Calculated properties

crystal  space group  method  magnetic moment per atom [μB per atom]
tetragonal tantalum cobalt silicide TaCoSi2  P4/nmm  r2SCAN meta-GGA  0.0